{"compound": "SrCo2GeN", "space_group": "Cmcm", "method": "GGA-PBEsol", "elastic Debye temperature [K]": 453.4}
{"compound": "Mg5HgO6", "space_group": "C2/m", "method": "MACE-MPA-0+D3(BJ) (machine-learned potential)", "elastic Debye temperature [K]": 579.9}
{"compound": "La-Au-Zn compound LaAuZn2", "space_group": "Cmcm, no. 63", "method": "GGA-PBEsol", "elastic Debye temperature [K]": 215.4}
{"compound": "indium tin oxide InSnO2", "space_group": "C2/m, no. 12", "method": "GGA-PBEsol", "elastic Debye temperature [K]": 333.9}
{"compound": "scandium palladium platinum silicide Sc2Pd5PtSi", "space_group": "Cm, no. 8", "method": "SevenNet-l3i5 (machine-learned potential)", "elastic Debye temperature [K]": 216.9}
{"compound": "Sc6Te2Se", "space_group": "C2/m, no. 12", "method": "GGA-PBEsol", "elastic Debye temperature [K]": 341.6}
{"compound": "Ba2PbBr3I3", "space_group": "P-62m, no. 189", "method": "r²SCAN", "elastic Debye temperature [K]": 158.2}
{"compound": "barium indium phosphide BaInP", "space_group": "Pnma, no. 62", "method": "GGA-PBEsol", "elastic Debye temperature [K]": 234.7}
{"compound": "cesium copper manganese iodide Cs2CuMnI6", "space_group": "I4/mmm, no. 139", "method": "GGA-PBEsol", "elastic Debye temperature [K]": 122.7}
{"compound": "Sn6AsTe3S2", "space_group": "C2/m", "method": "GGA-PBEsol", "elastic Debye temperature [K]": 217.4}
{"compound": "TaVCu", "space_group": "Cmmm", "method": "PET-OMAD-S (machine-learned potential)", "elastic Debye temperature [K]": 297.2}
{"compound": "Nb-Mo-Pt compound NbMo2Pt", "space_group": "Ama2, no. 40", "method": "GGA-PBEsol", "elastic Debye temperature [K]": 369.2}
{"compound": "scandium aluminum nitride ScAlN2", "space_group": "P-4m2, no. 115", "method": "optB86b-vdW", "elastic Debye temperature [K]": 604.5}
{"compound": "vanadium manganese tin silicide V2MnSn3Si3", "space_group": "C2, no. 5", "method": "PET-OMat-S (machine-learned potential)", "elastic Debye temperature [K]": 355.0}
{"compound": "lanthanum palladium germanide LaPdGe2", "space_group": "Cmcm, no. 63", "method": "GGA-PBEsol", "elastic Debye temperature [K]": 285.2}
{"compound": "Ag-Ga compound Ag8Ga3", "space_group": "C2/m, no. 12", "method": "MACE-MPA-0 (machine-learned potential)", "elastic Debye temperature [K]": 155.6}
{"compound": "yttrium gold silicide YAuSi", "space_group": "P-6m2, no. 187", "method": "GGA-PBEsol", "remark": "doubtful: it relaxed to a cell whose proportions differ from the given one's by over 8%", "elastic Debye temperature [K]": 284.3}
{"compound": "CuAg3Bi2O6", "space_group": "Pc", "method": "r²SCAN", "elastic Debye temperature [K]": 228.3}
{"compound": "Ca-Ru-Ga compound CaRuGa2", "space_group": "Pnma, no. 62", "method": "GGA-PBEsol", "elastic Debye temperature [K]": 295.4}
{"compound": "cobalt palladium platinum selenide CoPdPt2Se6", "space_group": "R-3, no. 148", "method": "PET-OMat-S (machine-learned potential)", "elastic Debye temperature [K]": 184.2}
{"compound": "Ga5Sb3Se3", "space_group": "Pmm2, no. 25", "method": "r²SCAN", "elastic Debye temperature [K]": 225.6}
{"compound": "Pd5Ag", "space_group": "C2/m", "method": "r²SCAN", "elastic Debye temperature [K]": 253.1}
{"compound": "CaPdAl2Si", "space_group": "Fmm2", "method": "GGA-PBEsol", "elastic Debye temperature [K]": 434.3}
{"compound": "aluminum indium nitride AlInN2", "space_group": "P4/mmm, no. 123", "method": "r²SCAN", "elastic Debye temperature [K]": 698.4}
{"compound": "Ca-Mg-Cu compound CaMg2Cu2", "space_group": "P-1, no. 2", "method": "GGA-PBEsol", "elastic Debye temperature [K]": 303.7}
{"compound": "Fe-Cu-Al-Ga compound Fe4Cu2Al3Ga3", "space_group": "I4/mmm, no. 139", "method": "SevenNet-0 (machine-learned potential)", "remark": "doubtful: it relaxed to a cell whose proportions differ from the given one's by over 8%", "elastic Debye temperature [K]": 317.1}
{"compound": "B3AlNP3", "space_group": "Amm2", "method": "GGA-PBEsol", "elastic Debye temperature [K]": 941.4}
{"compound": "CaSn2", "space_group": "R-3m", "method": "GGA-PBEsol", "elastic Debye temperature [K]": 244.1}
{"compound": "Mg-Au-Sn compound Mg8Au3Sn2", "space_group": "Cmmm, no. 65", "method": "GGA-PBEsol", "elastic Debye temperature [K]": 249.5}
{"compound": "strontium silver sulfide SrAg2S2", "space_group": "P-3m1, no. 164", "method": "GGA-PBEsol", "elastic Debye temperature [K]": 258.9}
{"compound": "Ti-Nb-Mo compound Ti2NbMo3", "space_group": "Amm2, no. 38", "method": "GGA-PBEsol", "elastic Debye temperature [K]": 377.6}
{"compound": "In4GaP4Sb", "space_group": "Imm2, no. 44", "method": "GGA-PBEsol", "elastic Debye temperature [K]": 274.6}